Simulation summary

hydroxylated (-111) surface of monoclinic HfO2 with 2.3 terminal and 2.3 bridging OH groups per nm², surface Hf atom (bonded to 6 O, and to Cl of the adsorbate; 1.6 Å below the adsorbate-free surface's top heavy atom) beside intact adsorbed SiMe3Cl, coverage 0.76 per nm² by HSE06 ΔSCF on r2SCAN+rVV10 geometries (remark: its lab check passed, but had no case like this; its calibration, in a metal, may not carry over; at best metastable, as a reacted form is lower; less sure for a transition metal in a compound) -> Hf 4f7/2 BE (vs. E_vac of the adsorbate-free surface, one-point calibration to experiment) 21.63 eV